DFT results

At the optB88-vdW level, Pb2SSe (space group R-3m) shows an E − E(Amm2) of -47.91 meV/atom.

According to DFT-r2SCAN, tetragonal perovskite barium metatitanate (remark: doubtful: it includes the strain energy of another functional's geometry) has an E − E(Amm2) of 0.41 meV/atom.

At the DFT-PBE level, SiSn (space group P63mc) shows an E − E(Amm2) of -183.5 meV/atom.

According to LDA+U, Sr2ZrTiO6 (space group P4mm) (remark: doubtful: it includes the strain energy of another functional's geometry) has an E − E(Amm2) of -8.95 meV/atom.

At the DFT-PBEsol level, Sr2ZrSnO6 (space group P4mm) shows an E − E(Amm2) of 0.27 meV/atom.

At the DFT (LDA) level, Pb2ZrTiO6 (lead zirconate titanate 50/50) (space group P4mm) shows an E − E(Amm2) of -10.93 meV/atom.

According to DFT (LDA), RbTaO3 (rubidium tantalate) (space group R3m) has an E − E(Amm2) of 0.01 meV/atom.